Calculated properties

With DD-PBE0 on HSE06 geometries, we obtain for N on O's site next to Zr on La's site in hexagonal La2O3 [P-3m1] (charge +3, spin 1/2, on the O site with 4 La at a mean 2.39 Å, about C1 symmetry, nucleus: La with 7 O at 2.32 to 2.75 Å and 1 N at 3.26 Å, 3.26 Å from the atom with the most spin) (remark: the isotropic part lacks core polarization) a ¹³⁹La isotropic hyperfine coupling constant of 13.4 MHz and a ¹³⁹La dipolar hyperfine term A_dip (A∥ = A_iso + 2A_dip) of 5.58 MHz. With HSE06 hybrid DFT, we obtain for F on O's site next to La on Hf's site in HfZrO4 [Pc] (polar orthorhombic phase, Hf and Zr in alternate (001) planes, charge -1, spin 1/2, on the O site with 1 Hf and 2 Zr at a mean 2.11 Å, about C1 symmetry, nucleus: La with 7 O at 2.21 to 2.82 Å and 1 F at 2.44 Å, part of the defect, 3.83 Å from the atom with the most spin) (remark: hardly checked against measurements for such a metal; the isotropic part lacks core polarization) a ¹³⁹La isotropic hyperfine coupling constant of -0.22 MHz and a ¹³⁹La dipolar hyperfine term A_dip (A∥ = A_iso + 2A_dip) of 0.42 MHz. With DD-PBE0 on HSE06 geometries, we obtain for the La_Zr–Vac_O complex in monoclinic zirconia [P21/c, no. 14] (charge +2, spin 1/2, on the O site with 3 Zr at a mean 2.09 Å, about C1 symmetry, nucleus: La with 7 O at 2.24 to 3.00 Å, part of the defect, 3.29 Å from the atom with the most spin) (remark: the isotropic part lacks core polarization) a ¹³⁹La isotropic hyperfine coupling constant of -6.75 MHz and a ¹³⁹La dipolar hyperfine term A_dip (A∥ = A_iso + 2A_dip) of 0.70 MHz. Calculations on La on Hf's site next to Zr on Hf's site in HfO2 [Pca21] (charge 0, spin 1/2, about C1 symmetry, nucleus: La with 8 O at 2.29 to 2.97 Å, part of the defect, 2.32 Å from the atom with the most spin) with DD-PBE0 on HSE06 geometries (remark: a lower, rearranged state exists; the electron may be partly the host's own; the isotropic part lacks core polarization) yield a ¹³⁹La isotropic hyperfine coupling constant of 115 MHz and a ¹³⁹La dipolar hyperfine term A_dip (A∥ = A_iso + 2A_dip) of 50.8 MHz. With PBEsol on HSE06 geometries, we obtain for La on Al's site next to interstitial Cu in alpha-Al2O3 [R-3c] (charge +3, spin 1, about C1 symmetry, nucleus: La with 9 O at 2.12 to 2.89 Å, part of the defect, 4.09 Å from the atom with the most spin) (remark: hardly checked against measurements for such a metal; the isotropic part lacks core polarization) a ¹³⁹La isotropic hyperfine coupling constant of 4.48 MHz and a ¹³⁹La dipolar hyperfine term A_dip (A∥ = A_iso + 2A_dip) of 5.53 MHz. With DD-PBE0 on HSE06 geometries, we obtain for F on O's site next to La on Zr's site in ZrSiO4 [I41/amd] (charge -1, spin 1/2, about Cs symmetry, nucleus: La with 7 O at 2.31 to 2.48 Å and 1 F at 2.54 Å, part of the defect, 3.78 Å from the atom with the most spin) (remark: hardly checked against measurements for such a metal; this charge is never the stable one; the isotropic part lacks core polarization) a ¹³⁹La isotropic hyperfine coupling constant of -0.32 MHz and a ¹³⁹La dipolar hyperfine term A_dip (A∥ = A_iso + 2A_dip) of 0.25 MHz.